Crystal, System, Theory, Remark, Quadrupole coupling C_Q of ¹⁷O [MHz]
amorphous InGaZnO4, "O atom (bonded to 2 In and 1 Ga at 1.84 to 2.12 Å), defect-free, quenched sample 6", LAK on r²SCAN geometries, such values missed their lab check; a learned potential made the glass, 3.81